With HSE06, we obtain for Bi3SbO7 (P-1) (carriers: electrons) a smallest same-k energy difference, up to 5 eV, between the lowest conduction band and the next near the conduction band minimum in HSE06 without spin-orbit interaction of 0.37 eV. Calculations on Sr2Nb2O7 (Cmc21) (carriers: electrons) with HSE06 yield a smallest same-k energy difference, up to 5 eV, between the lowest conduction band and the next near the conduction band minimum in HSE06 without spin-orbit interaction of 0.11 eV.